| Compound | Symmetry | System | Functional | Bulk elastic modulus [GPa] |
|---|---|---|---|---|
| ordered Hf0.5Zr0.5SnS4 | C2/m, monoclinic | - | PET-OMAD-S (machine-learned potential) | 42 |
| CaZnBiSb | I4/mmm, tetragonal | - | PET-OMat-S (machine-learned potential) | 41 |
| Ta6FeSb2 | P-62m, hexagonal | - | r²SCAN | 195 |
| W2NiPt | I4/mmm, tetragonal | - | MACE-MPA-0 (machine-learned potential) | 312 |
| NbCu3Al | Cmcm, orthorhombic | - | MACE-MPA-0 (machine-learned potential) | 139 |
| VNiSi | P6_3/mmc, hexagonal | - | SevenNet-l3i5 (machine-learned potential) | 282 |
| ScPd5As | P4/mmm, tetragonal | - | r²SCAN | 159 |
| Sn2Ge2Si3 | R3m | - | SevenNet-l3i5 (machine-learned potential) | 62 |
| BiTlSeTe | P-6m2, hexagonal | - | HSE06 | 35 |
| Ti3WCN2 | Imm2, orthorhombic | - | PET-OMAD-S (machine-learned potential) | 244 |
| Zn2Ge | Fm-3m, cubic | - | MACE-MPA-0 (machine-learned potential) | 61 |
| CsAlS2 | C2/c, monoclinic | keeping the CsAlSe2 lattice | HSE06 | 9 |
| NaAgC2N2 | R-3m | - | PBEsol | 22 |
| LuYAsSb | R3m | - | HSE06 | 73 |
| KCd2InS4 | I-42m, tetragonal | - | PBEsol | 35 |
| LaAu4In2 | I4/mmm, tetragonal | - | PET-MAD-S 1.6 (machine-learned potential) | 90 |
| Ta2Ag9Ni | P4/mmm, tetragonal | - | PBEsol | 139 |
| Pt5InGe | P4/mmm, tetragonal | - | HSE06 | 212 |
| PdAuCu3 | C2/c | - | EAM (force field) | 126 |
| CdGeI4 | C2/m, monoclinic | - | rev-vdW-DF2 | 17 |
| Na2CdPb | Cmcm | - | PET-MAD-S 1.6 (machine-learned potential) | 18 |
| FeIr8 | I4/mmm, tetragonal | - | r²SCAN | 342 |
| W2RuCo5 | Amm2, orthorhombic | - | PET-OMat-S (machine-learned potential) | 257 |
| SrNiPdAlSi | Pma2 | - | MACE-MPA-0 (machine-learned potential) | 79 |